First-principles data

With PBEsol, we obtain for CsRb3H4Po4 [Imm2] an E$_{f}$ of -0.48 eV per atom.

Calculations on HfAuAl [F-43m] with RPA@r2SCAN yield an E$_{f}$ of -0.50 eV per atom.

With r2SCAN+D3(BJ)-ATM, we obtain for MgZn5S4Se2 [P3m1] (remark: doubtful: it includes the strain energy of another functional's geometry) an E$_{f}$ of -1.04 eV per atom.

With r2SCAN, we obtain for VWGe [P-62m] an E$_{f}$ of -0.01 eV per atom.

Calculations on NaAgLiRhH$_{6}$ [F$\bar{4}$3m] with vdW-DF3-opt1 yield an E$_{f}$ of -0.23 eV per atom.

With r2SCAN, we obtain for Na$_{4}$Ni$_{3}$Pd$_{3}$ [Cm] (remark: doubtful) an E$_{f}$ of 0.17 eV per atom.

Calculations on LiGaSbH [P3m1] with RPA@r2SCAN yield an E$_{f}$ of -0.22 eV per atom.

With r2SCAN, we obtain for BaSb$_{2}$As$_{2}$O$_{11}$ [R$\bar{3}$m] an E$_{f}$ of -1.64 eV per atom.

With rev-vdW-DF2, we obtain for Cl6 In2 La1 Na1 [R3] an E$_{f}$ of -1.79 eV per atom.

With PBEsol, we obtain for Al$_{3}$B$_{2}$As$_{4}$Sb [R3m] an E$_{f}$ of 0.07 eV per atom.

With HSE06, we obtain for HfRhPtSi [I$\bar{4}$m2] an E$_{f}$ of -0.96 eV per atom.

Calculations on Cu$_{2}$ZnSnS$_{2}$Te$_{2}$ [Fmm2] with r2SCAN yield an E$_{f}$ of -0.38 eV per atom.

Calculations on Ca$_{2}$AlTaO$_{6}$ [Fm$\bar{3}$m] with MACE-MPA-0 (machine-learned potential) yield an E$_{f}$ of -3.18 eV per atom.

Calculations on γ-CsSnBr$_{3}$ with AM05 yield an E$_{f}$ of -1.25 eV per atom.

With r2SCAN, we obtain for Ba$_{2}$LuAuO$_{6}$ [Fm$\bar{3}$m] an E$_{f}$ of -2.33 eV per atom.

With r2SCAN, we obtain for Co$_{3}$Ag$_{2}$Cu [C2/m] (remark: doubtful: it includes the strain energy of another functional's geometry) an E$_{f}$ of 0.29 eV per atom.

Calculations on Ca$_{4}$S$_{3}$Se [Pm$\bar{3}$m] with PBEsol yield an E$_{f}$ of -2.17 eV per atom.

With PET-OMat-S (machine-learned potential), we obtain for InGa$_{4}$As$_{5}$ [I$\bar{4}$m2] an E$_{f}$ of -0.30 eV per atom.

With PBEsol, we obtain for Ga$_{7}$AlN$_{4}$P$_{4}$ [P3m1] an E$_{f}$ of -0.32 eV per atom.

With HSE06, we obtain for TaRuCo [P63/mmc] an E$_{f}$ of -0.20 eV per atom.

With AM05, we obtain for HfNiTi$_{2}$Si$_{4}$ [Pm] (remark: doubtful: it relaxed to a cell whose proportions differ from the given one's by over 8%) an E$_{f}$ of -0.62 eV per atom.

With r2SCAN-L, we obtain for Pd$_{2}$B [C2/m] (remark: doubtful: it includes the strain energy of another functional's geometry) an E$_{f}$ of -0.11 eV per atom.

Calculations on Mg$_{3}$CdAs$_{8}$ [C222] with r2SCAN yield an E$_{f}$ of -0.36 eV per atom.

With optB88-vdW, we obtain for Sr$_{4}$PbSe$_{5}$ [I4/m] (remark: doubtful: it includes the strain energy of another functional's geometry) an E$_{f}$ of -2.03 eV per atom.